Computed values

We ran PBEsol on Rb2LiIrBr6 (P-3m1) and found that its average volume per atom is 29.6 Å³ per atom. We ran rVV10 on CuGaAl (P4/nmm) and found that its formation energy per atom is -0.12 eV/atom. We ran PET-OMAD-S (machine-learned potential) on BaSrGe (F-43m) (at the lattice parameters of BaSrSi) and found that its lowest ω_opt(Γ) (< 0 if imaginary) is 105.0 1/cm. When BaSiTe3 (P-1) is calculated with MS-PBEl, the theoretical smallest direct gap is 1.626 eV. When Rb2TiCl4Br2 (I4/mmm) (biaxial ε∥ = +0.8%, (001) plane) is calculated with PET-OMat-S+D3(BJ) (machine-learned potential) (remark: without LO-TO splitting), the highest phonon wavenumber at q = 0 (without LO–TO splitting) is 322 1/cm. When Ag2CdZn3AlGaS8 (P1) is calculated with PBEsol (remark: without LO-TO splitting), the highest phonon wavenumber at q = 0 (without LO–TO splitting) is 435 1/cm. When Al2S2ClBr (Cm) is calculated with rVV10 (remark: without LO-TO splitting), the highest phonon wavenumber at q = 0 (without LO–TO splitting) is 532 1/cm. We ran LDA on Mg2RhAl3 (R-3m) and found that its near-Fermi-level density of states (DOS, window half-width ≈ 0.4 eV) is 0.346 states/eV per atom.